Simulation summary

Formula & Space group & System & Theory & Remark & Result \\
\hline
Si-I & - & $\mathrm{Sn_{Si}}$–$\mathrm{H_{i}}$, charge +1, atom: Si with 1 H at 1.53 Å and 3 Si at 2.34 Å, 1.5 Å from the defect & r2SCAN ΔSCF & such values missed their lab check; one k-point can split like atoms by about 0.3 eV; the frozen core may make Si's shifts 10 to 20% too large & initial-state part of the Si 2p shift (relative to the perfect crystal) 0.75 eV; final-state (screening) part of the Si 2p shift (relative to the perfect crystal) 0.05 eV \\
InGaZnO4 & P2/m & Hf on In's site next to a vacancy of Ga, Ga and Zn ordered in rows, charge -1, spin 1/2, on the In site with 6 O at a mean 2.19 Å, about C1 symmetry & DD-PBE0 on HSE06 geometries & - & net spin on all the Ga atoms -0.01 electrons; net spin on all the Hf atoms 0.00 electrons; net spin on all the In atoms 0.00 electrons; net spin on all the O atoms 0.99 electrons; net spin on all the Zn atoms 0.01 electrons \\